At the MACE-MPA-0 (machine-learned potential) level, Sc2VAlN (P4/mmm, tetragonal) shows a G_Hill of 78.60 GPa, a Young's modulus (Voigt–Reuss–Hill average) of 193.7 GPa, an elastic tensor component C11 of 199.1 GPa, an elastic tensor component C12 of 61.94 GPa, an elastic tensor component C13 of 78.22 GPa and an elastic tensor component C33 of 262.2 GPa.